DFT results

ωB97M-V/SMD//B3LYP-D4 predicts that the reaction of the SiO2 model cluster Si(OH)3-OSiH3 with OH⁻ and N(CH3)4⁺ in water that breaks the Si–O bond (3 additional explicit water molecules, 1 M preassociated etchant, associative pathway) (remark: this method missed its lab check) has an electronic energy of the reactant complex relative to the separated reactants of -95.7 kJ/mol, an electronic energy of the first transition state relative to the separated reactants (Si-O forms) of -48.6 kJ/mol, an electronic energy of the intermediate relative to the separated reactants (adduct) of -85.4 kJ/mol, an electronic energy of the second transition state relative to the separated reactants (Si-O breaks) of -54.9 kJ/mol and an electronic energy of the product complex relative to the separated reactants of -96.8 kJ/mol.
transition-state theory on rev-vdW-DF2//r2SCAN+rVV10 gives (dimethylamino)trimethylsilane adsorbed on Cu(100), with half a layer of Cl in fourfold hollows (c(2×2)) (1.01 nm² cell) (remark: not checked against measurements) a Arrhenius activation energy of molecular desorption (250 °C) of 0.45 eV, a log10 of the rate constant of molecular desorption in s⁻¹ (150 °C) of 11.5 and a log10 of the rate constant of molecular desorption in s⁻¹ (250 °C) of 12.6.
DFT-r2SCAN predicts that an In atom (bonded to 5 O at 2.13 to 2.16 Å) in low-density a-InGaZnO4 (ρ = 4.75 g/cm³) (defect-free, melt-quenched sample 5) (remark: such values missed their lab check, which had only other elements; a learned potential made the glass) has a quadrupole coupling C_Q of ¹¹⁵In of 215 MHz and a field-gradient asymmetry η of 0.67.
DFT-r2SCAN gives an In atom (bonded to 5 O at 2.10 to 2.17 Å) in amorphous In-Ga oxide (In:Ga = 3:1) (defect-free, quenched sample 4) (remark: such values missed their lab check, which had only other elements; a learned potential made the glass) a quadrupole coupling C_Q of ¹¹⁵In of 185 MHz and a field-gradient asymmetry η of 0.37.
r2SCAN + Landauer transport gives Mg at the (310)[001] Σ5 STGB of bcc Mo (taking the place of molybdenum atoms, 6.37 solute atoms per square nanometre) (remark: this method missed its lab check on pure metals' clean boundaries; the solute changed the boundary's structure; may not be converged) a specific resistance added to the clean boundary's of 0.869 fΩ m², a specific resistance of 1.54 fΩ m², a mean electron reflection probability of 65.3 % and a Landauer conductance per area of 0.4253 ×10¹⁵ S/m².
ωB97X-D3(BJ) gives gaseous PHBr (name: bromohydridophosphorus) a zero-point energy of 0.231 eV.
r2SCAN + T-matrix and Boltzmann transport predicts that interstitial Mo in 4H-SiC (P63mc) (4H polytype, neutral, averaged over directions) (remark: this method missed its lab check; rough, as it's largely extrapolated to long waves) has a lattice thermal conductivity at 300 K (1e21 defects/cm³) of 51.2 W/(m K).
HSE06 on r2SCAN geometries predicts that an O atom (bonded to 4 In at 2.08 to 2.23 Å) in amorphous In-Ga oxide (In:Ga = 1:1) (defect-free, quenched sample 1) (remark: such values missed their lab check; a learned potential made the glass) has a quadrupole coupling C_Q of ¹⁷O of 1.53 MHz.
r2SCAN+rVV10 predicts that polar o-phase (Pca21) HfO2 containing uncompensated O vacancies at a site concentration of 6.25% (σ = 0, Hf32O60 cell, lowest unconstrained +P → −P path found for 32 f.u.) (remark: not checked against measurements; may be too low; a path that begins at a vacancy wasn't tried) has a switching barrier of 50.2 meV per formula unit.
ωB97M-V//ωB97X-D3(BJ) predicts that gaseous Hf(OiPr) (name: isopropoxohafnium) (remark: not checked against measurements) has an adiabatic ionization energy of 5.94 eV.
rev-vdW-DF2//r2SCAN+rVV10 predicts that the reaction H2S(g) → SH* + H* (dissociative adsorption) at neighbouring atoms of two dimers in one row (bare Si and bare Si) on clean Si(001)-2×1 (2.36 nm² cell) (remark: not checked against measurements) has an adsorption energy before reaction (negative if bound) of -0.59 eV and a reaction energy (from the separated reactants to the product) of -2.07 eV.
r2SCAN+rVV10 gives the reaction N-Hf(NH2)2(NEtMe)* + NH3 → N-Hf(NH2)3* + HNEtMe (co-reactant's ligand exchange; following N-H* + Hf(NEtMe)4 → N-Hf(NEtMe)3* + HNEtMe and then N-Hf(NEtMe)3* + NH3 → N-Hf(NH2)(NEtMe)2* + HNEtMe and then N-Hf(NH2)(NEtMe)2* + NH3 → N-Hf(NH2)2(NEtMe)* + HNEtMe; the grafted Hf is bonded to one NH and one NH2 of the surface) on β-Si3N4(0001) bearing 6.0 NH2 groups and 6.0 NH groups per nm² (cell cross-section 1.50 nm² parallel to the surface) a Bader charge of the reacting Hf atom at the transition state of 2.54 e and a Bader charge of the reacting H atom at the transition state of 0.49 e.
B2GP-PLYP-D3(BJ)//ωB97X-D3(BJ) gives the dipolar dissociation (DD) channel e⁻ + SrBr2 → Br⁻ + [SrBr]⁺ + e⁻ (gas phase) (remark: not checked against measurements) a thermochemical threshold energy at 0 K of 6.61 eV.
rev-vdW-DF2 gives the band of the O-H stretch of OH bonded to Zr (3 modes per cell) on hydroxylated m-ZrO2(-111) surface (coverages in nm⁻²: terminal OH 2.3, bridging OH 2.3, H2O 2.3) (cell covering 1.3 square nanometres) (remark: such values missed their lab check in r2SCAN+rVV10) a harmonic wavenumber (intensity-weighted mean) of 3666 cm-1.
ωB97M-V/SMD//B3LYP-D4 predicts that the aqueous cleavage of the Si-Cl bond of Si(SiH3)3-Cl (a cluster model of silicon after a halogen's etch) by acid hydrolysis with H3O⁺ (3 further explicit waters, etchant at 1 mol/L, associative path) (remark: this method missed its lab check; probably too high, as the hydronium must stay beside the bond) has a Gibbs energy of the reactant complex relative to the separated reactants (25 °C) of 32.4 kJ/mol, a Gibbs energy of the intermediate relative to the separated reactants (adduct, 25 °C) of 59.6 kJ/mol, a Gibbs energy of the second transition state relative to the separated reactants (Si-Cl breaks and H transfer, 25 °C) of 78.2 kJ/mol and a Gibbs energy of the product complex relative to the separated reactants (25 °C) of 63.9 kJ/mol.
RPBE//rev-vdW-DF2 gives the reaction SiF* + H* → HF* + Si* on Ru(0001) an activation barrier from the separately adsorbed reactants of 2.39 eV.
PBE0-D3(BJ) on r2SCAN+rVV10 geometries gives the reaction Hf-O + HCl → Hf-Cl + H-O of one molecule with one Hf-O bond in a-HfO2 (one bond chosen for a low-lying TS, d(Hf–O) = 2.21 Å, ∠Hf–O–Hf = 93° and 122° from this bond, 7 O on the attacked Hf, 3 Hf on the leaving O) (remark: a learned potential made the glass; the molecule falls apart with no barrier; the attacked bond doesn't fully break) a calculated gap of the cell at Γ (in the product) of 5.91 eV.
PBEsol on HSE06 geometries predicts that the mean line of the regular O atoms inside the bixbyite In2O3 in a stack of amorphous Al2O3 on bixbyite In2O3(001) (remark: one small model of the interface) has a standard deviation over atoms of the initial-state O 1s shift of 0.05 eV.
DFT-r2SCAN predicts that N1 Ti1 (Fm-3m) (one-dimensional strain normal to (100), laterally clamped) has a longitudinal modulus (at small strain) of 629 GPa.
DFT-r2SCAN predicts that H interstitial in amorphous In-Zn-O (In:Zn = 2:1) (168-atom supercell, sample 7) (remark: a learned potential made the glass; not checked against measurements) has a mean energy over all O sites, relative to the most stable form found (charge +1) of 0.79 eV and a standard deviation of the energy over all O sites (charge +1) of 0.39 eV.
rev-vdW-DF2 gives the reaction 2 Ni(EtCp)2(g) + 4 SiHCl3(g) → Ni2Si(s) + 4 EtCpH(g) + 3 SiCl4(g) (EtCpH: 1-ethylcyclopentadiene) (remark: this method missed its lab check, putting depositions too far uphill) an electronic reaction energy of -3.44 eV, a reaction free energy with each gas at 1 bar (200 °C) of -3.71 eV, a reaction free energy with each gas at 1 bar (300 °C) of -3.80 eV and a reaction free energy with each gas at 1 bar (400 °C) of -3.89 eV.
DFT-HSE06 predicts that boron-site cobalt (CoB) in c-BN (μi = μi(pure element) for every species) (remark: a hybrid suits this metal reservoir poorly; not checked against measurements) has a formation energy with Fermi level in mid gap of 5.91 eV, a most stable charge with Fermi level in mid gap of -1 e, a formation energy with Fermi level at valence band top (charge +2) of 5.65 eV, a formation energy with Fermi level at valence band top (charge +1) of 5.66 eV, a formation energy with Fermi level at valence band top (charge 0) of 6.66 eV and a formation energy with Fermi level at valence band top (charge -1) of 8.80 eV.
optB88-vdW//rev-vdW-DF2 predicts that the reaction SiCl3N(CH3)2* → N(CH3)2* + SiCl3* on Si-terminated C49-TiSi2(021) (axes a < c < b) (remark: not checked against measurements) has a reaction energy (each species adsorbed separately) of -0.72 eV.
DFT-r2SCAN gives an O atom (bonded to 2 In and 2 Zn at 1.95 to 2.49 Å) in a-InZnO (In:Zn = 1:1) (defect-free, melt-quenched sample 4) (remark: such values missed their lab check; a learned potential made the glass) a quadrupole coupling C_Q of ¹⁷O of -2.98 MHz and a field-gradient asymmetry η of 0.82.